| Formula | Space group | System | Method | Remark | Result | expt. |
|---|---|---|---|---|---|---|
| LaCuSe$_2$ | P2$_1$/c | - | HSE | - | theoretical maximum gap around the Fermi energy 1.800 eV; theoretical E$_{LUMO}$ − E$_{HOMO}$ 1.800 eV | - |
| Mg$_3$MnN$_3$ | P3 | neutral manganese on the magnesium site (Mn$_\text{Mg}$), calculated in a cell of 42 atoms | HSE | - | theoretical maximum gap around the Fermi energy 1.698 eV; theoretical E$_{LUMO}$ − E$_{HOMO}$ 1.698 eV; total spin moment m$_s$ of the cell 5 μ_B; largest single-site spin moment (m$_{max}$) 4.179 μ_B | - |
| Cu$_2$HgSiS$_4$ | Pmn2$_1$ | tin atom occupying a sulfur lattice site (Sn$_\text{S}$) (site 1 of 3), on 1 of 16 sublattice sites | DSH | - | theoretical maximum gap around the Fermi energy 1.274 eV; theoretical E$_{LUMO}$ − E$_{HOMO}$ 1.274 eV | - |
| kesterite copper zinc tin sulphide | - | scandium atom occupying a tin lattice site (Sc$_\text{Sn}$), on 1 of 4 sublattice sites | HSE | - | theoretical maximum gap around the Fermi energy 1.499 eV; theoretical E$_{LUMO}$ − E$_{HOMO}$ 0.000 eV | - |
| KCaClBr$_2$ | Cmcm | strontium atom occupying a potassium lattice site (Sr$_\text{K}$), on 1 of 6 sublattice sites | HSE | - | theoretical maximum gap around the Fermi energy 5.645 eV; theoretical E$_{LUMO}$ − E$_{HOMO}$ 0.000 eV | - |
| Y$_2$CSe | P6$_3$/mmc | silicon atom occupying a carbon lattice site (Si$_\text{C}$), on 1 of 8 sublattice sites | HISS | - | theoretical maximum gap around the Fermi energy 0.496 eV; theoretical E$_{LUMO}$ − E$_{HOMO}$ 0.496 eV | - |
| BiSAt | P2$_1$/m | neutral sulfur on the astatine site (S$_\text{At}$), calculated in a cell of 24 atoms | HSE06+D3(BJ) | - | theoretical maximum gap around the Fermi energy 1.864 eV; theoretical E$_{LUMO}$ − E$_{HOMO}$ 0.000 eV | - |
| wurtzite indium mononitride | P6$_3$mc | molybdenum atom occupying an indium lattice site (Mo$_\text{In}$), on 1 of 18 sublattice sites | r²SCAN | doubtful: the moment doesn't fit the electron count, so bands are partly filled on this k-mesh | theoretical maximum gap around the Fermi energy 0.324 eV; theoretical E$_{LUMO}$ − E$_{HOMO}$ 0.000 eV | undoped InN (P63mc): band gap 0.7 eV (300 K, direct) |
| Li$_2$CaGe | Fm$\bar{3}$m | neutral germanium vacancy (V$_\text{Ge}$), calculated in a cell of 64 atoms | HLE16 | - | theoretical maximum gap around the Fermi energy 0.503 eV; theoretical E$_{LUMO}$ − E$_{HOMO}$ 0.000 eV | - |
| NaSnF$_2$Cl | P2$_1$/m | neutral chlorine vacancy (V$_\text{Cl}$), calculated in a cell of 30 atoms | HISS | - | theoretical maximum gap around the Fermi energy 2.382 eV; theoretical E$_{LUMO}$ − E$_{HOMO}$ 1.650 eV; total spin moment m$_s$ of the cell 1 μ_B; largest single-site spin moment (m$_{max}$) 0.112 μ_B | - |
| manganese tungsten oxide | Cmcm | neutral oxygen vacancy (V$_\text{O}$) (3-fold site), calculated in a cell of 36 atoms | GGA-PBEsol | not the ground state | theoretical maximum gap around the Fermi energy 0.791 eV; theoretical E$_{LUMO}$ − E$_{HOMO}$ 0.791 eV | - |
| Mg$_3$Cd$_4$S$_4$Se$_3$ | P1 | neutral sulfur vacancy (V$_\text{S}$) (next to 1 Cd and 3 Mg), calculated in a cell of 28 atoms | r2SCAN0 | - | theoretical maximum gap around the Fermi energy 3.149 eV; theoretical E$_{LUMO}$ − E$_{HOMO}$ 3.149 eV | - |
| SrMg$_2$H$_6$ | P4/mmm | neutral hydrogen vacancy (V$_\text{H}$) (site 3 of 3), calculated in a cell of 72 atoms | GW (G₀W₀@r2SCAN) | doubtful | theoretical maximum gap around the Fermi energy 2.284 eV | - |
| BeCdO2 | I-42d | N substituting for O, 12.5% N | GGA-PBEsol | doubtful | theoretical maximum gap around the Fermi energy 0.643 eV | - |
| CdZn2Se2Te | Cm | S substituting for Se (next to 4 Zn), 1 in 12 | HSE | - | theoretical maximum gap around the Fermi energy 1.790 eV; theoretical E$_{LUMO}$ − E$_{HOMO}$ 1.790 eV | - |
| chalcopyrite-type CuPN$_2$ | - | ruthenium atom occupying a copper lattice site (Ru$_\text{Cu}$), 10% Ru doping | HSE | doubtful | theoretical maximum gap around the Fermi energy 1.184 eV | - |
| zirconium(IV) selenide | P6$_3$/mmc | neutral zirconium vacancy (V$_\text{Zr}$) (site 1 of 2), calculated in a cell of 36 atoms | HSE06+D3(BJ) | - | theoretical maximum gap around the Fermi energy 0.641 eV; theoretical E$_{LUMO}$ − E$_{HOMO}$ 0.641 eV | undoped ZrSe2 (1T, P-3m1): band gap 1.1 eV |
| TiSnS$_4$ | P3m1 | neutral sulfur self-interstitial (S$_\text{i}$), calculated in a cell of 36 atoms | HSE06+D3(BJ) | - | theoretical maximum gap around the Fermi energy 0.810 eV; theoretical E$_{LUMO}$ − E$_{HOMO}$ 0.810 eV | - |
| Cd4ZnS4Te | Cm | neutral S vacancy (site 4 of 4), 30-atom cell | HSE | doubtful | theoretical maximum gap around the Fermi energy 0.503 eV | - |
| GaVO4 | Cmcm | Sn substituting for Ga, 1 in 6 | HSE | - | theoretical maximum gap around the Fermi energy 3.499 eV; theoretical E$_{LUMO}$ − E$_{HOMO}$ 0.577 eV; total spin moment m$_s$ of the cell 1 μ_B; largest single-site spin moment (m$_{max}$) 0.387 μ_B | - |
| Mg$_2$PdO$_4$ | Imma | lithium atom occupying a magnesium lattice site (Li$_\text{Mg}$) (6-fold site), on 1 of 16 sublattice sites | HSE | - | theoretical maximum gap around the Fermi energy 1.813 eV; theoretical E$_{LUMO}$ − E$_{HOMO}$ 0.179 eV; total spin moment m$_s$ of the cell 1 μ_B; largest single-site spin moment (m$_{max}$) 0.194 μ_B | - |
| ordered Ga$_{0.25}$Al$_{0.75}$As | P3m1 | neutral gallium on the arsenic site (Ga$_\text{As}$) (site 7 of 8), calculated in a cell of 64 atoms | HSE | - | theoretical maximum gap around the Fermi energy 0.581 eV; theoretical E$_{LUMO}$ − E$_{HOMO}$ 0.000 eV | undoped Ga0.25Al0.75As (alloy, F-43m): band gap 2.0 eV (300 K, indirect, Schottky barrier photoresponse) |
| α′-digallium trisulfide | Cc | sodium atom occupying a gallium lattice site (Na$_\text{Ga}$) (site 2 of 2), on 1 of 12 sublattice sites | HSE | - | theoretical maximum gap around the Fermi energy 2.626 eV; theoretical E$_{LUMO}$ − E$_{HOMO}$ 2.626 eV | undoped Ga2S3 (Cc): band gap 3.2 eV |
| calcium metaniobate | C2/m | neutral calcium vacancy (V$_\text{Ca}$), calculated in a cell of 36 atoms | HSE | - | theoretical maximum gap around the Fermi energy 3.691 eV; theoretical E$_{LUMO}$ − E$_{HOMO}$ 0.178 eV; total spin moment m$_s$ of the cell 2 μ_B; largest single-site spin moment (m$_{max}$) 0.502 μ_B | - |